Computed values

formula	symmetry	system	functional	remark	result
CoSi2	Fm-3m	fluorite-type structure, in tension along [100], other stresses relaxed	PBEsol	-	true axial stress σ_t under 1% tensile strain 1.37 GPa; true axial stress σ_t under 2.5% tensile strain 3.18 GPa; true axial stress σ_t under 5% tensile strain 5.94 GPa; true axial stress σ_t under 7.5% tensile strain 8.59 GPa; true axial stress σ_t under 10% tensile strain 11.0 GPa; true axial stress σ_t under 12.5% tensile strain 13.3 GPa
polar orthorhombic (space group No. 29) ZrO2 with Ge on 6.25% of cation sites, the dopants arranged to fill adjacent cation planes normal to c in turn	-	variable-cell relaxation to zero stress, Zr30Ge2O64 supercell	r2SCAN	not checked against measurements	a 5.316 Å; b-axis length 5.063 Å; unit-cell dimension along the c axis 5.080 Å
alpha-Ga2O3	R-3c	interstitial K	HSE06	-	nearest-neighbour distance d_NN of K (neighbour: O), charge +1 2.25 Å
vapor-phase conversion of Ga(CH3)3 and Zn(C2H5)2 into Ga(C2H5)(CH3)2 and Zn(C2H5)(CH3) by exchange of ligands	-	-	PW6B95-D3(BJ)//ωB97X-D3(BJ)	not checked against measurements	enthalpy change from reactants to products at 298 K -5.8 kJ mol⁻¹
HCOOH adsorbed on the Rh (211) facet	-	-	rev-vdW-DF2	-	smallest bond length between O of the adsorbate and Rh of the surface 2.13 Å; max. O-C bond length (adsorbate) 1.31 Å; C–H bond length in the adsorbate 1.10 Å; O–H bond length in the adsorbate 1.02 Å
gaseous MoCl2(OH)⁺	-	triplet, cation of: dichloro(hydroxo)molybdenum	ωB97M-V//ωB97X-D3(BJ)	the singlet is spin-contaminated, so the true gap is probably about twice this	ΔE(triplet → singlet) excluding zero-point energy 0.24 eV
[Ni(C2H3N3)(H2O)5]²⁺(aq) ⇌ [Ni(C2H2N3)(H2O)5]⁺(aq) + H⁺(aq)	-	ligand, in any protonation state: 1,2,4-triazole	LC-ωPBE-D3(BJ)/SMD//B3LYP-D4 with no outer waters and a literature proton hydration energy	the same calculation in ωB97M-V/SMD missed its lab check; the method's mean absolute error on like measurements is 4.1 log units	−log₁₀ K_a (T = 25 °C) 7.5
monoclinic HfO2	P21/c	Al on Hf's site, charge +1, spin 1, about C1 symmetry, nucleus: O with 3 Hf at 2.14 to 2.20 Å, 2.6 Å from the atom with the most spin	HSE06	a lower, rearranged state exists	a_iso(¹⁷O) -25.2 MHz; ¹⁷O anisotropic hfi parameter (A∥ − a)/2 -59.1 MHz; oxygen-17 quadrupole coupling constant (QCC) -12.5 MHz; electric field gradient asymmetry parameter 0.04; Voronoi spin population of the atom 0.761 electrons; integrated s spin density inside the atomic PAW sphere 0.012 electrons